Simulation summary

crystal & case & functional & remark & result \\
\hline
transfer of one oxygen atom from N2O* to the surface, leaving N2*, on Rh(111) initially covered with 1.9 Cp rings/nm² & 1.57 nm² cell & harmonic transition-state theory on r2SCAN+rVV10//rev-vdW-DF2 & the same calculation in rev-vdW-DF2 missed its lab check on clean surfaces' barriers; the slab's lower magnetic state isn't used & log10(kf/s⁻¹) at 200 °C 12.4; log10(kf/s⁻¹) at 300 °C 12.5; log10(kf/s⁻¹) at 400 °C 12.6; log10 of the reverse rate constant in s⁻¹ at 300 °C, per site at unit coverages -10.1; log10 of the reactive sticking coefficient at 300 °C, neglecting site blocking by the layer 0.0 \\
*CH3CH(CH3)OH → *CH3CH(CH2)OH + *H on (CH3)3CN*-precovered Mo(110), 2.9 (CH3)3CN* nm⁻² & 1.75 nm² cell & harmonic transition-state theory on r2SCAN+rVV10//rev-vdW-DF2 & the same calculation in rev-vdW-DF2 missed its lab check on clean surfaces' barriers; may be too fast, as any rise to the separated fragments isn't counted & log10(kf/s⁻¹) at 200 °C 4.7; log10(kf/s⁻¹) at 300 °C 6.0; log10(kf/s⁻¹) at 400 °C 6.9; log10 of the reactive sticking coefficient at 300 °C, neglecting site blocking by the layer -6.1 \\
reaction ScHCp2* + H* → ScCp2* + H2* on Al/Sc-terminated Al3Sc(111) & - & harmonic transition-state theory on optB88-vdW//rev-vdW-DF2 & the same calculation in rev-vdW-DF2 missed its lab check on barriers; an adsorbate's ring lies on the surface, and has nearly left its metal; only an estimate, as no saddle converged & log₁₀(k1/s⁻¹), forward step, per site with θ = 1 for each adsorbed reactant, T = 200 °C -0.1; log₁₀(k1/s⁻¹), forward step, per site with θ = 1 for each adsorbed reactant, T = 300 °C 2.2; log₁₀(k1/s⁻¹), forward step, per site with θ = 1 for each adsorbed reactant, T = 400 °C 3.8 \\
CH3CH2I* dissociation to CH3CHI* + H* on Cl/Ir(111) with 7.8 Cl atoms/nm² & 1.03 nm² cell & harmonic transition-state theory on optB88-vdW//rev-vdW-DF2 & the same calculation in rev-vdW-DF2 missed its lab check on clean surfaces' barriers; the barrier may be too high, as the path starts above the reactants' lowest state; the layer rearranges into a higher form than its reference, and a lower one may exist; the search may have missed a lower arrangement of the layer & log10(kf/s⁻¹) at 200 °C -4.1; log10(kf/s⁻¹) at 300 °C -1.3; log10(kf/s⁻¹) at 400 °C 0.7; log10 of the reverse rate constant in s⁻¹ at 300 °C, per site at unit coverages 6.0; log10 of the reactive sticking coefficient at 300 °C, neglecting site blocking by the layer -13.9 \\